Li2NbBiO6 [R-3] / SevenNet-l3i5 (machine-learned potential) (remark: without LO-TO splitting) / highest-frequency Γ mode without LO–TO splitting 724 cm-1
TiVMnCo [P4mm] / PBE (remark: without LO-TO splitting) / highest-frequency Γ mode without LO–TO splitting 353 cm-1